We ran DFT-HSE06 on V(Ag) in Ag2CaSe4Si (space group I222, #23) and found that its ε(0/-1) − E_v is 0.02 eV and its E_c − ε(0/-1) is 0.78 eV.
When Mg(Cu) in AlBCu2S4 (space group I-4, #82) (2c site (0, 0.5, 0.25)) is calculated with DFT-HSE06 (remark: further charges may be stable), the ε(+1/-1) − E_v is 2.73 eV and the E_c − ε(+1/-1) is 0.27 eV.
We ran DFT-HSE06 on H(i) in N5Si3Y (space group P212121, #19) and found that its ε(+1/-1) − E_v is 3.19 eV and its E_c − ε(+1/-1) is 1.96 eV.
We ran r2SCAN with HSE06 band edges on Ge(Sn) in GeO8Sn3 (space group Immm, #71) (4f site at (0.25, 0.5, 0)) and found that its ε(+1/0) − E_v is 0.52 eV and its E_c − ε(+1/0) is 2.36 eV.
When V(Te) in CdCu2Se3SiTe (space group Cm, #8) is calculated with r2SCAN with HSE06 band edges, the ε(+2/0) − E_v is 0.12 eV, the E_c − ε(+2/0) is 1.25 eV, the ε(0/-1) − E_v is 1.26 eV and the E_c − ε(0/-1) is 0.11 eV.
When the (As(Si) + O(i)) complex in alpha-quartz silica (space group P3221, #154) is calculated with PBE0 (remark: the host may rearrange around As_Si–O_i(-3); As_Si–O_i(-3) may not be converged), the ε(-1/-3) − E_v is 7.08 eV.
When the (N(O) + Ti(In)) complex in c-indium oxide is calculated with DFT-HSE06 (remark: N_O–Ti_In(+5) may not be converged), the ε(+5/+3) − E_v is 0.47 eV and the E_c − ε(+5/+3) is 2.13 eV.
We ran DFT-HSE06 on Sb(O) in LaOSbZn (space group P4/nmm, #129) (remark: further charges may be stable) and found that its ε(+1/-1) − E_v is 0.41 eV and its E_c − ε(+1/-1) is 0.17 eV.
We ran DFT-HSE06 on V(B) in Li3BO3 (lithium orthoborate) (space group P21/c, #14) (remark: further charges may be stable) and found that its ε(-1/-3) − E_v is 3.82 eV and its E_c − ε(-1/-3) is 3.45 eV.
When H(i) in 3R-molybdenum diselenide (space group R3m, #160) is calculated with r2SCAN+rVV10 with HSE06 band edges, the ε(+1/0) − E_v is 1.00 eV and the E_c − ε(+1/0) is 0.41 eV.
We ran DD-RSH-CAM on Li on Zn's site in Cd4ZnTe5 (space group R3m) (remark: further charges may be stable) and found that its ε(+1/-1) − E_v is 0.11 eV and its E_c − ε(+1/-1) is 1.87 eV.
We ran DFT-r2SCAN on the (Cl(O) + La(Zr)) complex in monoclinic zirconia (space group P21/c, #14) and found that its ε(+4/+2) − E_v is -0.16 eV, its ε(+2/0) − E_v is -0.01 eV and its ε(0/-1) − E_v is 4.11 eV.
We ran r2SCAN+rVV10 with HSE06 band edges on Mg(Ga) in AgGaSeTe (space group Cc, #9) and found that its ε(0/-1) − E_v is 0.03 eV and its E_c − ε(0/-1) is 1.26 eV.
We ran DFT-HSE06 on V(W) in N3ScW (space group P21/m, #11) (remark: further charges may be stable) and found that its ε(+2/0) − E_v is 1.32 eV, its E_c − ε(+2/0) is 1.26 eV, its ε(0/-1) − E_v is 2.21 eV and its E_c − ε(0/-1) is 0.38 eV.
We ran r2SCAN with HSE06 band edges on Sc(i) in Sc2TeO6 (scandium tellurate) (space group P42/mnm, #136) and found that its ε(+3/+1) − E_v is 2.45 eV, its E_c − ε(+3/+1) is 1.90 eV, its ε(+1/-1) − E_v is 2.77 eV and its E_c − ε(+1/-1) is 1.57 eV.
We ran r2SCAN+rVV10 with HSE06 band edges on V(Y) in AuS2Y (space group R-3m, #166) (remark: further charges may be stable) and found that its ε(+1/-2) − E_v is 0.88 eV, its E_c − ε(+1/-2) is 1.88 eV, its ε(-2/-3) − E_v is 1.24 eV and its E_c − ε(-2/-3) is 1.52 eV.
We ran DFT-HSE06 on Sr on Si's site in α-Si3N4 (space group P31c) (site 6c at 0.08 0.51 0) and found that its ε(+1/0) − E_v is 0.55 eV, its E_c − ε(+1/0) is 5.58 eV, its ε(0/-1) − E_v is 2.75 eV, its E_c − ε(0/-1) is 3.38 eV, its ε(-1/-2) − E_v is 2.81 eV and its E_c − ε(-1/-2) is 3.32 eV.
We ran DFT-HSE06 on V(O) in BiO3Rh (space group Pnma, #62) (8d site (0.19, 0.54, 0.67)) and found that its ε(0/-1) − E_v is 0.72 eV, its E_c − ε(0/-1) is 0.99 eV, its ε(-1/-2) − E_v is 1.67 eV and its E_c − ε(-1/-2) is 0.04 eV.
We ran r2SCAN with HSE06 band edges on In(i) in InO12P2STa (space group Cc, #9) (remark: further charges may be stable) and found that its ε(+3/+1) − E_v is 1.67 eV and its E_c − ε(+3/+1) is 3.37 eV.
When C(As) in As4Ga4HgSe (space group R3m, #160) (3a site at (0, 0, 0.85)) is calculated with DD-RSH-CAM, the ε(0/-1) − E_v is 0.02 eV and the E_c − ε(0/-1) is 1.13 eV.
When N on O's site in δ′-SrSiO3 (space group P21/c) (site 4e at 0.32 0.06 0.54) is calculated with r2SCAN with HSE06 band edges, the ε(+3/+2) − E_v is 0.75 eV, the E_c − ε(+3/+2) is 5.75 eV, the ε(0/-1) − E_v is 2.22 eV and the E_c − ε(0/-1) is 4.28 eV.
We ran r2SCAN with HSE06 band edges on V(Ti) in Mg3N6Ti2Zr (space group C2/m, #12) (remark: further charges may be stable; By its imaginary polar vibration the perfect crystal would distort at 0 K, and these numbers are for the undistorted form) and found that its ε(+2/-4) − E_v is 0.65 eV and its E_c − ε(+2/-4) is 0.86 eV.
When Fe on Sn's site in MgSn2O5 (space group Cmcm) is calculated with DFT-HSE06 (remark: further charges may be stable), the ε(+1/0) − E_v is 0.61 eV, the E_c − ε(+1/0) is 2.99 eV, the ε(0/-1) − E_v is 1.48 eV and the E_c − ε(0/-1) is 2.12 eV.
When Rb(Pt) in Rb2PtCl6 (rubidium hexachloroplatinate) (space group Fm-3m, #225) is calculated with DD-RSH-CAM, the ε(+3/+2) − E_v is 0.21 eV, the E_c − ε(+3/+2) is 4.67 eV, the ε(+2/+1) − E_v is 1.49 eV and the E_c − ε(+2/+1) is 3.39 eV.